With HSE12s, we obtain for a substitutional La impurity at the Ba site in Ba₂Au₄Ga₃Sb in #21 (1 out of 6) an average DOS within approximately ±0.4 eV of the Fermi level of 0.436 states/eV per atom. With GGA-PBEsol, we obtain for a neutral C vacancy (next to 3 Mo and 3 Ti) in Ti2Mo2C3 in R-3m (28-atom cell, from the pure elements) a defect formation energy of 1.9 eV. With optB88-vdW, we obtain for a substitutional Ir impurity at the Ti site in Cr3Si-type Ti₃Pt (1 out of 24) an average DOS within approximately ±0.4 eV of the Fermi level of 1.119 states/eV per atom. With HSE06, we obtain for MgCN2 in P63/mmc a volume of 11 Å³ per atom.